Computed values

the gas-phase dissociation InH2(NEt2)⁺ → InH2 + NEt2⁺ (rearranged) by ωB97M-V//ωB97X-D3(BJ) (remark: not checked against measurements) => energy of dissociation at 0 K 0.62 eV
the gas-phase dissociation CFI2⁺ → CFI⁺ + I by ωB97M-V//ωB97X-D3(BJ) (remark: not checked against measurements) => energy of dissociation at 0 K 3.01 eV
the gas-phase dissociation SnCl(NH2)⁺ → SnCl⁺ + NH2 by ωB97M-V//ωB97X-D3(BJ) (remark: not checked against measurements) => energy of dissociation at 0 K 1.37 eV
gas-phase dissociation RhCp(C2H4)(CO)⁻ → RhCp(C2H4)⁻ + CO by ωB97M-V//ωB97X-D3(BJ) (remark: not checked against measurements; far from the other functionals) => energy of dissociation at 0 K 1.01 eV
gas-phase dissociation Ti(MeCp)F3⁻ → TiF3⁻ + MeCp by ωB97M-V//ωB97X-D3(BJ) (remark: not checked against measurements) => energy of dissociation at 0 K 3.26 eV
HfH₄⁺(g) dissociating from its rearranged geometry to HfH₃(g) and H⁺(g) by ωB97M-V//ωB97X-D3(BJ) (remark: not checked against measurements) => energy of dissociation at 0 K 7.88 eV
the gas-phase dissociation TeCl(NH2)⁺ → Te(NH2)⁺ + Cl by ωB97M-V//ωB97X-D3(BJ) (remark: not checked against measurements; a ground state's spin is unsure) => energy of dissociation at 0 K 2.55 eV
the gas-phase dissociation MoCl(OEt)⁺ → MoCl⁺ + OEt by ωB97M-V//ωB97X-D3(BJ) (remark: not checked against measurements; a structure keeps a stray imaginary mode) => energy of dissociation at 0 K 4.16 eV
the gas-phase dissociation P(CF3)⁻ → P⁻ + CF3 by ωB97M-V//ωB97X-D3(BJ) (remark: not checked against measurements) => energy of dissociation at 0 K 3.82 eV
the gas-phase dissociation HfCl2(OiPr)⁺ → HfCl2 + OiPr⁺ (rearranged) by ωB97M-V//ωB97X-D3(BJ) (remark: not checked against measurements) => energy of dissociation at 0 K 3.78 eV
the gas-phase dissociation TaClBr2⁻ → TaClBr⁻ + Br by ωB97M-V//ωB97X-D3(BJ) (remark: not checked against measurements; a ground state's spin is unsure) => energy of dissociation at 0 K 3.93 eV
dissociation of AuCl(PF₃)⁺ into AuCl⁺ and PF₃ in the gas phase by ωB97M-V//ωB97X-D3(BJ) (remark: not checked against measurements) => energy of dissociation at 0 K 2.26 eV
gas-phase dissociation Ru(MeCp)H⁺ → Ru(MeCp) + H⁺ by ωB97M-V//ωB97X-D3(BJ) (remark: not checked against measurements) => energy of dissociation at 0 K 9.71 eV
the gas-phase dissociation AlH2(NEtMe)⁺ → AlH2 + NEtMe⁺ (rearranged) by ωB97M-V//ωB97X-D3(BJ) (remark: not checked against measurements) => energy of dissociation at 0 K 1.29 eV
gas-phase H-loss channel [SiH₂(SH)]⁺ → [SiH(SH)]⁺ + H by ωB97M-V//ωB97X-D3(BJ) (remark: not checked against measurements) => energy of dissociation at 0 K 3.79 eV
gas-phase O-loss channel [WOI]⁺ → [WI]⁺ + O by ωB97M-V//ωB97X-D3(BJ) (remark: not checked against measurements) => energy of dissociation at 0 K 6.78 eV
the gas-phase dissociation AlH(OMe)2⁺ → Al(OMe)2⁺ + H by ωB97M-V//ωB97X-D3(BJ) (remark: not checked against measurements) => energy of dissociation at 0 K 0.74 eV
the gas-phase dissociation GaHMe2⁺ → GaHMe + CH3⁺ by ωB97M-V//ωB97X-D3(BJ) (remark: not checked against measurements) => energy of dissociation at 0 K 4.05 eV
gas-phase dissociation Te2⁺ → Te⁺ + Te, parent molecule: ditellurium by ωB97M-V//ωB97X-D3(BJ) (remark: not checked against measurements) => energy of dissociation at 0 K 2.95 eV
the gas-phase dissociation CF2Cl2⁻ (much stretched) → CFCl2 + F⁻ by ωB97M-V//ωB97X-D3(BJ) (remark: not checked against measurements) => energy of dissociation at 0 K 2.23 eV
loss of F⁻ from gaseous CrF₄⁻ to give CrF₃ by ωB97M-V//ωB97X-D3(BJ) (remark: not checked against measurements) => energy of dissociation at 0 K 3.83 eV
gas-phase dissociation Si2H5(NiPr2)⁺ → SiH3SiH2NCH(CH3)2 + iPr⁺, parent molecule: (diisopropylamino)disilane by ωB97M-V//ωB97X-D3(BJ) (remark: not checked against measurements) => energy of dissociation at 0 K 3.17 eV
the gas-phase dissociation Ru(OH)4⁻ → Ru(OH)3 + OH⁻ by ωB97M-V//ωB97X-D3(BJ) (remark: not checked against measurements) => energy of dissociation at 0 K 3.67 eV
gas-phase dissociation MoCl5(NHMe2)⁻ → MoCl4(NHMe2) + Cl⁻ by ωB97M-V//ωB97X-D3(BJ) (remark: not checked against measurements; far from the other functionals) => energy of dissociation at 0 K 2.14 eV